[r²SCAN] Ni2TaGa (Fm-3m), (110) surface, no spin: γ_surf = 2.09 J/m²
[GGA-PBEsol] fersmite (CaNb2O6), (311)-oriented surface: γ_surf = 0.88 J/m²
[r²SCAN] rhombohedral Co4GaGe3 (R3, no. 146), (11-20)-oriented surface: γ_surf = 1.40 J/m²
[r2SCAN+rVV10] monoclinic Sr2GeTe2S2 (P21/m, no. 11), (11-2)-oriented surface: γ_surf = 0.48 J/m²
[r²SCAN] monoclinic Mn3Al2B2 (P2/m, no. 10), (10-2)-oriented surface: γ_surf = 1.96 J/m²
[r²SCAN] tetragonal Ag2BeGeS4 (I-4, no. 82), (100)-oriented surface: γ_surf = 0.60 J/m²
[r²SCAN] TbAlSi2 (P-3m1), (10-11) surface: γ_surf = 0.89 J/m²
[r²SCAN] Mg3In2Se6 (R3), (01-12) surface: γ_surf = 0.53 J/m²
[r²SCAN] orthorhombic Tc2Fe3Ga3 (Immm, no. 71), (001)-oriented surface: γ_surf = 1.41 J/m²
[r2SCAN+rVV10] tetragonal CaZn2Ge2 (I4/mmm, no. 139), (001)-oriented surface: γ_surf = 0.86 J/m²
[r²SCAN] alpha-ScO(OH), (100)-oriented surface: γ_surf = 0.83 J/m²
[r²SCAN] KC2O2N5 (P-1), (101) surface: γ_surf = 0.14 J/m²
[r²SCAN] tetragonal ordered InSb0.5As0.5 (P-4m2, no. 115), (110)-oriented surface: γ_surf = 0.60 J/m²
[r2SCAN+rVV10] monoclinic NaTlS3 (Cm, no. 8), (111)-oriented surface: γ_surf = 0.33 J/m²
[r²SCAN] Zr5AlSn2 (I4/mcm), (301) surface: γ_surf = 1.75 J/m²
[r2SCAN+rVV10] rhombohedral Pb2PoTe (R-3m, no. 166), (10-11)-oriented surface: γ_surf = 0.45 J/m²